{"formula": "hydroxylated α-quartz SiO2(0001) (9.7 geminal silanols/nm²)", "case": "etch step (*O)SiF3 + F2(g) → *OF + SiF4(g) (F2 breaking the last Si-O back bond; once the site has reacted with 1 HF), 1.44 nm² cell", "xc": "HSE06-D3(BJ)//r²SCAN+rVV10", "calculated energy gap E_g of the thin slab with its surface states prior to the reaction [eV]": 7.45, "highest occupied orbital energy of the initial slab on the absolute vacuum scale [eV]": -9.12, "slab LUMO energy vs. vacuum before the reaction step [eV]": -1.67, "calculated E_g (thin slab with surface states, after the step, any gaseous product desorbed) [eV]": 5.89, "highest occupied energy level of the slab relative to vacuum after the reaction step and removal of any gaseous product [eV]": -9.05, "slab LUMO energy vs. vacuum after reaction, with any gas-phase product removed [eV]": -3.16}
{"formula": "CaAg2", "sg": "Imma", "case": "(001) top surface, current along [100], single crystal with fully diffuse surfaces", "xc": "r²SCAN + a Boltzmann size-effect model", "remark": "not checked against measurements; its bulk resistivity comes from a calculation that missed its lab check", "film resistivity ρ at t = 5 nm, T = 295 K [μΩ cm]": 15.8, "film resistivity ρ at t = 10 nm, T = 295 K [μΩ cm]": 11.1, "film resistivity ρ at t = 20 nm, T = 295 K [μΩ cm]": 8.50}